Computed values

As5 Bi1 Sb2 Se4 Te8 in Pm, No. 6 was studied in HSE06+D3, where its average bond length from Bi to its 6 closest atoms equals 3.101 angstrom and its average bond length from As to its 6 closest atoms equals 2.902 angstrom.

Within DFT (r2SCAN), Ba4Pd8As4Bi3Sb in Amm2 is found to have an average bond length from Bi to its 6 closest atoms of 2.893 angstrom.

Within DFT (PBEsol), Bi1 Ge2 Sb1 Te6 in Cm, No. 8 is found to have an average bond length from Bi to its 6 closest atoms of 3.116 angstrom and an average bond length from Sb to its 6 closest atoms of 3.068 angstrom.

Ba4 Bi7 Sb1 in P2/m, No. 10 was studied in DFT (PBEsol), where its average bond length from Bi to its 6 closest atoms equals 3.330 angstrom and its average bond length from Sb to its 6 closest atoms equals 3.300 angstrom.

Within DFT (PBEsol), Bi1 K1 S1 Se1 in Cm, No. 8 is found to have an average bond length from Bi to its 6 closest atoms of 2.891 angstrom.

Bi3 S1 Sc1 Se4 Te1 in Cm, No. 8 was studied in r2SCAN+rVV10, where its average bond length from Bi to its 6 closest atoms equals 2.986 angstrom and its average bond length from Sc to its 6 closest atoms equals 2.797 angstrom.

Within DFT (r2SCAN), Bi2 Ge2 Se5 in Cm, No. 8 is found to have an average bond length from Bi to its 6 closest atoms of 2.950 angstrom.

Bi1 O12 Sb3 W2 in Cm, No. 8 was studied in DFT (PBEsol), where its average bond length from Bi to its 6 closest atoms equals 2.391 angstrom and its average bond length from Sb to its 6 closest atoms equals 2.376 angstrom.

Within hybrid DFT (HSE06), Bi3 Ca4 O14 Sb1 in C2/m, No. 12 is found to have an average bond length from Bi to its 6 closest atoms of 2.074 angstrom and an average bond length from Sb to its 6 closest atoms of 1.988 angstrom.